Calculated properties

* low-density amorphous structure of InGaZnO4 at 5.53 grams per cubic centimetre, In atom (neighbours O at 2.07, 2.12, 2.18 and 2.34 Å; nearest metal Ga at 3.28 Å; 2.12 Å from the defect) with the most spin in its sphere at an O vacancy with one H 2.6 Å away (charge 0; as H on metal; the missing O was bonded to 4 In; the metals nearest to the vacant site are In at 2.1 Å, In at 2.2 Å, In at 2.6 Å, In at 2.7 Å and Ga at 3.6 Å): r²SCAN (remark: a learned potential made the glass; this form is never the stable one in HSE06) local s spin magnetization inside the PAW sphere 0.091 electrons, p component of the local spin magnetization in the PAW sphere 0.084 electrons, d spin density integrated over the atom's PAW sphere 0.008 electrons